First-principles data

* tetragonal Y4RuIn3 (space group P4/mmm): Meep, on r2SCAN WGP ER (λ = 365 nm) 27.1 dB, wire grid polarizer transmission (365 nm) 66 %